formula; symmetry; functional; formation enthalpy [eV atom⁻¹]
Au2PbGa2; P6_3/mmc; r2SCAN+rVV10; -0.15